Calculated properties

| Formula | Symmetry | Case | Method | Remark | Result |
|---|---|---|---|---|---|
| GaN | P63mc | Ga-site B at a c-type TSD, b = [0001], line direction [0001], lowest-energy core found, one defect every 10.4 Å along the line | r2SCAN meta-GGA | not checked against measurements | charge transition level ε(+2/0) at the dislocation core, relative to the bulk VBM 1.26 eV; charge transition level ε(0/-2) at the dislocation core, relative to the bulk VBM 2.16 eV |
| interfacial Mn in the Rh(111)/N-TaN(0001) coincidence interface (N-terminated TaN, WC structure type) | - | Γ = 1/1.00 atoms/nm², 16:13 interface supercell, twisted by 13.9°, TaN lattice strained 1.5% and 1.5% | GGA-PBEsol | the same calculation in r2SCAN missed its lab check; an idealized interface, with no sites tried inside the TaN; the fracture surfaces are metastable | change in Griffith work of interfacial separation per solute atom (Rice-Wang, negative if embrittling), solute on the TaN fracture surface -0.02 eV |
| single ZrOF2 sheet adopting the NbOI2 crystal structure | - | relaxed from a polar initial structure | r²SCAN+rVV10 | not checked against measurements; it has no polar well; another form is lower than the polar one | d(Zr–O) for 6-fold coordinated Zr 1.98 angstrom; d(Zr–F) for 6-fold coordinated Zr 2.12 angstrom |
| oxidation of the Si-Si bond in the SiH3-SiH3 cluster (a model for silicon) by the HO2⁻ anion in aqueous medium | - | no further explicit waters, etchant at 1 mol/L, an alternative to the lowest path found, multistep oxidation | r²SCAN-D4/SMD//B3LYP-D4 | this method missed its lab check; with so few waters the barrier may be far off | Gibbs free energy of activation ΔG‡ at 25 °C for the greatest climb from the reactants or any previously reached minimum 28.4 kJ/mol |